Relaxed structures from a DFT study of these cases:
- perovskite SrTiO3 with 2 Ca for Sr and 2 Zr for Ti in 8 formula units; one quasi-random cell, stress-free
- perovskite CaZrO3; stress-free

They can include metastable forms, forms that only their symmetry keeps from distorting, and reference structures, such as a clean host or a free molecule. Many lattices were held, and may come from another functional. Learned potentials proposed many of the starting structures, and made any amorphous part.

A crystal, started in the perovskite structure (CaSr3Ti3ZrO12), loosely relaxed in PBEsol with the lattice free:
{"group": "C2", "cell": {"a": 11.07, "b": 11.081, "c": 7.889, "beta": 90.04}, "sites": [["Ca", "2a", 0, 0.9871, 0], ["Ca", "2b", 0, 0.9859, 0.5], ["O", "2a", 0, 0.1987, 0], ["O", "2a", 0, 0.7635, 0], ["O", "2b", 0, 0.2962, 0.5], ["O", "2b", 0, 0.7558, 0.5], ["O", "4c", 0.1074, 0.8979, 0.7452], ["O", "4c", 0.1092, 0.619, 0.2415], ["O", "4c", 0.114, 0.1088, 0.3102], ["O", "4c", 0.1186, 0.3958, 0.7869], ["O", "4c", 0.1363, 0.867, 0.2565], ["O", "4c", 0.1386, 0.6453, 0.7512], ["O", "4c", 0.1433, 0.3693, 0.2041], ["O", "4c", 0.1498, 0.1429, 0.7199], ["O", "4c", 0.2224, 0.021, 0.0091], ["O", "4c", 0.2288, 0.4857, 0.4909], ["Sr", "2a", 0, 0.5125, 0], ["Sr", "2b", 0, 0.5152, 0.5], ["Sr", "4c", 0.2441, 0.7511, 0.015], ["Sr", "4c", 0.2459, 0.7541, 0.5076], ["Ti", "4c", 0.0004, 0.7517, 0.75], ["Ti", "4c", 0.2446, 0.003, 0.2408], ["Ti", "4c", 0.2466, 0.0011, 0.7397], ["Zr", "4c", 0.0006, 0.251, 0.2496]]}

A crystal, started in the perovskite structure (2 Ca, 24 O, 6 Sr, 6 Ti and 2 Zr atoms), loosely relaxed in PBEsol with the lattice free:
40
Lattice="7.8863 0.0019 -0.0071 0.0019 7.8417 0 -0.007 0 7.8305" pbc="T T T"
Sr 7.816 3.949 0.016
O 1.968 5.711 0.032
O 5.934 6.161 0.023
O 6.41 1.744 0.088
O 1.751 2.285 0.095
Sr 3.826 3.931 0.061
Ca 3.849 7.688 0.085
Ca 7.846 7.679 0.071
O 4.023 1.862 1.619
O 1.912 0.021 1.689
O 5.895 3.956 1.759
Ti 5.849 1.893 1.918
Ti 1.938 5.855 1.919
Ti 5.884 5.872 1.892
O 3.954 5.984 1.929
Ti 1.884 1.91 1.952
O 0.009 5.884 1.95
O 6.003 0.002 2.166
O 2.054 3.978 2.178
O 0.075 2.013 2.286
Sr 3.957 3.988 3.826
Sr 7.875 4.018 3.811
O 2.336 1.747 3.858
O 5.627 2.134 3.851
O 5.867 5.697 3.921
O 1.97 6.127 3.93
Sr 0.059 7.819 3.871
Sr 4.058 7.781 3.863
O 0.006 2.316 5.564
O 6.207 7.767 5.648
O 2.288 4.012 5.708
Ti 2.054 5.918 5.845
Ti 5.996 5.872 5.839
Zr 1.975 1.941 5.889
Zr 5.911 1.945 5.902
O 7.83 5.581 5.886
O 3.885 6.244 5.943
O 5.571 3.995 6.126
O 1.534 7.778 6.158
O 3.947 1.546 6.323

A crystal, started in the perovskite structure (2 Ca, 24 O, 6 Sr, 6 Ti and 2 Zr atoms), relaxed in PBEsol with the lattice free:
40
Lattice="7.9311 -0.0055 -0.0014 -0.0055 7.8286 -0.0005 -0.0014 -0.0005 7.8274" pbc="T T T"
Sr 3.992 3.981 0.046
O 2.101 5.703 0.017
O 5.618 1.628 0.068
O 2.422 2.071 0.091
Sr 0.054 4.021 0.058
Ca 3.861 7.797 0.139
Ca 7.595 7.8 0.138
O 0.057 1.864 1.592
O 6.009 3.904 1.713
O 0.021 5.958 1.849
O 2.115 7.808 1.777
Ti 1.859 1.978 1.927
Ti 1.902 5.953 1.931
Ti 5.834 2.002 1.981
O 3.986 5.84 1.993
Ti 5.854 5.908 1.997
O 1.918 3.902 2.089
O 5.944 7.799 2.145
O 4.034 2.008 2.284
O 1.717 1.73 3.848
O 6.369 2.104 3.828
Sr 3.827 4.035 3.842
Sr 0 4.031 3.857
O 6.033 5.649 3.874
O 1.937 6.019 3.905
Sr 3.838 7.823 3.872
Sr 7.796 7.782 3.902
O 3.991 2.275 5.528
O 5.727 7.741 5.556
O 1.697 3.976 5.757
O 4.027 5.552 5.822
Zr 1.983 1.929 5.912
Zr 5.953 1.963 5.872
Ti 1.88 5.935 5.924
Ti 5.816 5.879 5.902
O 0.071 6.221 6.005
O 2.48 7.739 6.043
O 6.307 3.983 6.081
O 0.023 1.544 6.284
O 5.854 6.129 7.817

A crystal, started in the perovskite structure (2 Ca, 24 O, 6 Sr, 6 Ti and 2 Zr atoms), relaxed in r2SCAN+rVV10 with the lattice free:
40
Lattice="7.9278 -0.0016 -0.0002 -0.0016 7.8455 -0.0019 -0.0002 -0.0019 7.8473" pbc="T T T"
Sr 3.987 3.987 0.044
O 2.091 5.737 0.015
O 5.612 1.661 0.073
O 2.408 2.07 0.091
Sr 0.05 4.022 0.056
Ca 3.872 7.805 0.138
Ca 7.65 7.808 0.145
O 0.053 1.888 1.604
O 5.986 3.918 1.74
O 2.075 7.826 1.78
Ti 1.865 1.979 1.931
O 0.021 5.951 1.861
Ti 1.91 5.956 1.94
Ti 5.834 1.998 1.984
O 3.985 5.881 1.987
Ti 5.865 5.922 1.996
O 1.937 3.916 2.08
O 5.957 7.82 2.133
O 4.026 1.991 2.284
O 6.348 2.104 3.839
Sr 3.854 4.038 3.845
O 1.713 1.756 3.855
Sr 0.003 4.032 3.86
O 6.023 5.685 3.883
O 1.942 6.026 3.909
Sr 3.855 7.83 3.882
Sr 7.811 7.799 3.908
O 3.99 2.285 5.551
O 5.718 7.76 5.595
O 1.698 3.99 5.782
O 4.028 5.571 5.842
Zr 1.986 1.935 5.924
Zr 5.954 1.965 5.892
Ti 1.887 5.943 5.94
Ti 5.824 5.894 5.92
O 0.073 6.233 6.011
O 2.469 7.757 6.049
O 6.302 3.996 6.082
O 0.024 1.55 6.301
O 5.868 6.132 7.839

A crystal, started in the perovskite structure (2 Ca, 24 O, 6 Sr, 6 Ti and 2 Zr atoms), relaxed in LDA with the lattice free:
40
Lattice="7.8243 0.0011 0.0005 0.001 7.7579 -0.0033 0.0005 -0.0033 7.7636" pbc="T T T"
Sr 3.956 3.95 0.028
O 2.071 5.644 0.014
O 5.521 1.612 0.071
O 2.391 2.075 0.092
Sr 0.072 3.972 0.058
Ca 3.821 7.718 0.151
Ca 7.539 7.725 0.163
O 0.039 1.876 1.576
O 5.902 3.881 1.695
O 2.042 7.745 1.735
O 0.009 5.881 1.831
Ti 1.851 1.953 1.913
Ti 1.898 5.882 1.912
Ti 5.768 1.971 1.963
O 3.922 5.824 1.972
Ti 5.801 5.85 1.969
O 1.91 3.879 2.083
O 5.886 7.742 2.132
O 3.96 1.968 2.271
O 1.679 1.705 3.817
O 6.285 2.102 3.798
Sr 0.012 3.99 3.815
Sr 3.814 4.002 3.795
O 5.951 5.599 3.843
Sr 3.798 7.746 3.833
O 1.909 5.979 3.873
Sr 7.703 7.707 3.872
O 3.939 2.282 5.475
O 5.644 7.676 5.486
O 1.659 3.943 5.702
Zr 5.882 1.942 5.83
O 3.969 5.494 5.77
Zr 1.963 1.909 5.862
Ti 5.761 5.834 5.852
Ti 1.874 5.877 5.868
O 6.236 3.954 6.043
O 0.061 6.175 5.958
O 2.475 7.668 6.005
O 0.025 1.503 6.261
O 5.769 6.099 7.755
